Computed values

r2SCAN meta-GGA gives the neutral Y vacancy in monoclinic Hf2 N3 Y2 (space group C2/m, #12) (35-atom supercell) a density of states within about 0.4 eV of the Fermi level of 0.360 states/eV per atom.
HSE06 hybrid DFT predicts that a (1 1 0)-oriented tetragonal ordered PbSnS$_{0.5}$Se$_{1.5}$ surface (space group P4mm, #99) (slab thickness = 6.0 Å) has a theoretical band gap of 1.52 eV.
rVV10 predicts that a 2D form of monoclinic As3 Bi1 S6 (space group P2$_{1}$/m, #11) (2-layer-thick film) has an ionization energy of 5.38 eV.
DFT (PBEsol) gives tetragonal Ag2 Br2 Cl3 Cs3 (space group I4/mmm, #139) a formation energy of -1.37 eV/atom.
HSE06 hybrid DFT predicts that rhombohedral Co1 La1 (space group R$\bar{3}$m, #166) has a density of states within about 0.4 eV of the Fermi level of 0.769 states/eV per atom.
r2SCAN meta-GGA predicts that O replacing P (site 2 of 6) in trigonal B5 Ga1 P6 (space group P3m1, #156) (dopant: O, 16.7%) has a lattice constant a of 3.255 Å, a lattice constant c of 15.99 Å, a mean distance from the doped site to its 3 nearest neighbours of 1.918 Å and a change in volume per atom of -5.283 %.
DFT-LDA gives the (110) surface of K5H3F2 (space group C2/m) (14.6 Å film) (remark: doubtful: it includes the strain energy of another functional's geometry) a surface energy of 0.48 J/m2.
r2SCAN meta-GGA gives a neutral Mg-on-Ag antisite defect (site 2 of 5) in tetragonal Ag12 Mg1 Sn3 (space group P4/mmm, #123) (32-atom supercell, referenced to the pure elements) a formation energy of -0.50 eV.